Computed values

Formula  Symmetry  System  Functional  Result
ZrSeTe  P-6m2, no. 187  antimony on the tellurium site, doped with 25% antimony  rev-vdW-DF2  lattice constant a 3.721 Å; lattice constant c 13.54 Å; mean distance from the doped site to its 3 nearest neighbours 3.076 Å; change in volume per atom -2.247 %
ε-GaTe  P-6m2, no. 187  lead on the gallium site (site 1 of 2), 1-in-16 replacement  PBE+D3(BJ)  lattice constant a 4.110 Å; lattice constant c 16.62 Å; mean distance from the doped site to its 4 nearest neighbours 2.900 Å; change in volume per atom 2.008 %